Calculated properties

An O atom (bonded to 4 Zn; 3.51 Å from the defect) at an O vacancy holding one H (charge -1; as H on metal; the missing O was bonded to 1 In and 3 Zn; nearest metals In at 1.5 Å, Zn at 1.8 Å, Zn at 1.9 Å, Zn at 2.2 Å and In at 3.3 Å) in indium zinc oxide (amorphous, 1 In per 3 Zn) was studied in r2SCAN (remark: such values missed their lab check; a learned potential made the glass; it may ionize in a larger cell; metals trap two of the electrons, and in HSE06 such forms are almost never as stable as charge +1), where its ¹⁷O NMR quadrupolar coupling parameter C_Q equals 1.21 MHz and its asymmetry parameter of the nuclear quadrupole interaction equals 0.46.

Within PBEsol on HSE06 geometries, Al on Zr's site next to interstitial H in monoclinic ZrO2 (P21/c) (charge -1, spin 1/2, about C1 symmetry, nucleus: Zr with 7 O at 2.05 to 2.30 Å, 5.79 Å from the atom with the most spin) (remark: this charge is never the stable one) is found to have a local spin population from Voronoi analysis of 0.012 electrons.

Within HSE06 on r²SCAN geometries, an O atom (bonded to 3 Ga; 3.37 Å from the defect) at an O vacancy with one H 2.1 Å away (charge -1; as H on metal; the missing O was bonded to 3 Ga; the metals nearest to the vacant site are Ga at 1.4 Å, Ga at 1.6 Å, Ga at 2.2 Å, Ga at 3.2 Å and Ga at 3.6 Å) in amorphous Ga2O3 (remark: such values missed their lab check; a learned potential made the glass; metals trap two of the electrons) is found to have a ¹⁷O NMR quadrupolar coupling parameter C_Q of 6.36 MHz.

a shorted capacitor of wurtzite Al0.67Sc0.33N (0001) on Pt(111) and under Hf-ended HfN(111) (8 cation planes thick, ordered alloy with zigzag chains of the rarer cation, fcc Pt and rock-salt HfN strained to fit the film, abrupt single-domain model) was studied in r²SCAN+rVV10 (remark: not checked against measurements), where its lower principal strain of the bottom electrode to fit the film (positive if tensile) equals 1.3 %, its higher principal strain of the bottom electrode to fit the film (positive if tensile) equals 1.8 %, its lower principal strain of the top electrode to fit the film (positive if tensile) equals 2.0 % and its higher principal strain of the top electrode to fit the film (positive if tensile) equals 2.5 %.

Within PBE0-D3(BJ)//ωB97X-D3(BJ), the gas-phase adduct of Rh(NH2)2Cl with NH3 preceding protonolysis to Rh(NH2)3 and HCl (in the singlet electronic state) (remark: not checked against measurements) is found to have an enthalpy relative to the separated reactants at 298 K of -60.0 kJ mol⁻¹.

Within LAK on r²SCAN geometries, an O atom (bonded to 2 In, 1 Ga and 1 Zn; 3.88 Å from the defect) at an O vacancy holding two H (charge +2; as one H on metal and a hydroxyl; the missing O was bonded to 2 In, 1 Ga and 1 Zn; nearest metals Zn at 1.8 Å, Ga at 1.9 Å, In at 2.8 Å, In at 2.8 Å and In at 3.2 Å) in amorphous In-Ga-Zn oxide (In:Ga:Zn = 3:2:1) (remark: such values missed their lab check; a learned potential made the glass) is found to have a ¹⁷O NMR quadrupolar coupling parameter C_Q of 2.42 MHz.

Within harmonic transition-state theory on r²SCAN+rVV10//rev-vdW-DF2, the reaction HMe-amd* → Me-amd* + H* on Al-terminated NiAl(100) (HMe-amd: N,N'-dimethylacetamidine, Me-amd: N,N'-dimethylacetamidinate) (remark: the same calculation in rev-vdW-DF2 missed its lab check on barriers) is found to have a 200 °C forward rate constant, log10(k/s⁻¹) of 2.7, a 300 °C forward rate constant, log10(k/s⁻¹) of 4.6, a 400 °C forward rate constant, log10(k/s⁻¹) of 5.9, a log10 kb (s⁻¹ per site, unit coverages) at 300 °C of 0.9 and a log10 of the reactive sticking probability at 300 °C of 0.0.

Within r²SCAN+rVV10//rev-vdW-DF2, SiBrN(CH3)2(a) → SiN(CH3)2(a) + Br(a) on the Si-terminated (110) face of Mo5Si3 (remark: the same calculation in rev-vdW-DF2 missed its lab check) is found to have an activation energy from the adsorbed reactant of 0.44 eV.

Within RPBE at r²SCAN's lattice, Si on Hf's site in HfO2 (Pca21) (charge -2, C1 symmetry) is found to have a defect bond length d_Si-O (shortest) of 1.776 angstrom.

A Ga atom (neighbours O at 1.83, 1.86 and 1.88 Å; H at 1.57 Å; nearest metal In at 3.05 Å; 1.57 Å from the defect) at an O vacancy with one H 3.2 Å away (charge -1; as H on metal; the missing O was bonded to 1 In, 1 Ga and 1 Zn; the metals nearest to the vacant site are In at 1.7 Å, In at 2.0 Å, In at 2.3 Å, Zn at 2.3 Å and Zn at 3.7 Å) in In-Ga-Zn oxide (amorphous, 5:1:6 metal atomic ratio) was studied in r2SCAN (remark: such values missed their lab check; a learned potential made the glass; the structure isn't a minimum in HSE06; metals trap two of the electrons, and in HSE06 such forms are almost never as stable as charge +1), where its NQCC C_Q for Ga-71 equals -17.6 MHz and its asymmetry parameter of the nuclear quadrupole interaction equals 0.53.

Within r2SCAN, a freestanding (111) thin film (t = 0.71 nm) of Au (Fm-3m) (3 atomic layers thick, top surface covered by an ordered nitrogen overlayer at 6.8 atoms nm⁻², T = 300 K, current ∥ [10-1]) (remark: not checked against measurements; the adsorbed layer is unstable against desorbing as molecules) is found to have a ballistic conductance per unit width at E − EF = -0.2 eV of 4.23 G₀/nm, a ballistic conductance per unit width at E − EF = -0.1 eV of 4.63 G₀/nm, a ballistic conductance per unit width at E − EF = +0.1 eV of 4.30 G₀/nm and a ballistic conductance per unit width at E − EF = +0.2 eV of 3.54 G₀/nm.

nitrogen on the oxygen site near the Al2O3/Al0.25Ga0.75N(0001) interface (interface 2 between Al0.25Ga0.75N (N face, (000-1)) and amorphous Al2O3, 4.5 Å into the Al2O3, 3 Al nearest neighbours) was studied in r2SCAN (remark: one site in one model; the same calculation in HSE06 missed its lab check), where its +1/0 trap level above the Al0.25Ga0.75N valence band edge equals 0.57 eV and its 0/-1 trap level above the Al0.25Ga0.75N valence band edge equals 1.36 eV.